{"formula": "Ca2Rh3Sb", "sg": "R-3m", "xc": "r2SCAN-L", "volume [Å³ per atom]": 19.3}
{"formula": "Pd2Ta5Zn4Zr", "sg": "I4/mmm", "xc": "PET-MAD-S 1.6 (machine-learned potential)", "volume [Å³ per atom]": 16.4}
{"formula": "Pt3Sn2S2", "sg": "R-3m", "xc": "LDA", "volume [Å³ per atom]": 19.2}
{"formula": "AlAs3Ga2", "sg": "P3m1", "xc": "r2SCAN+D3(BJ)-ATM+SOC", "volume [Å³ per atom]": 22.5}
{"formula": "Sr4AsBiO", "sg": "I4mm", "xc": "PBEsol+D3", "volume [Å³ per atom]": 28.6}
{"formula": "AgSn2", "sg": "Pnnm", "xc": "AM05", "volume [Å³ per atom]": 24.8}
{"formula": "BaSr3O8", "sg": "Imm2", "xc": "PBEsol", "volume [Å³ per atom]": 17.9}
{"formula": "Au3La2Sb", "sg": "Pmm2", "xc": "r2SCAN", "volume [Å³ per atom]": 25.8}
{"formula": "GaAl2N3", "sg": "Imm2", "xc": "r2SCAN", "volume [Å³ per atom]": 10.7}
{"formula": "ordered Cs0.5Na0.5Br", "sg": "R-3m", "case": "at 3 GPa", "xc": "PET-OMAD-S+D3(BJ) (machine-learned potential)", "volume [Å³ per atom]": 28.9}
{"formula": "CIn2O", "sg": "R-3m", "xc": "MACE-MPA-0 (machine-learned potential)", "volume [Å³ per atom]": 15.4}
{"formula": "Al2Zr", "sg": "P6/mmm", "xc": "PBEsol", "volume [Å³ per atom]": 17.7}
{"formula": "Mg2SrZn2", "sg": "C2/m", "xc": "HSE06", "volume [Å³ per atom]": 25.8}
{"formula": "BaBrO", "sg": "C2/m", "xc": "rVV10", "volume [Å³ per atom]": 25.9}
{"formula": "SeSi2TeZr2", "sg": "P4mm", "case": "+2% isotropic strain within the (110) plane", "xc": "mBEEF", "remark": "doubtful: it relaxed to a cell whose proportions differ from the given one's by over 8%", "volume [Å³ per atom]": 23.6}
{"formula": "Ca2La2Ru", "sg": "P4/mmm", "xc": "HSE06", "volume [Å³ per atom]": 35.7}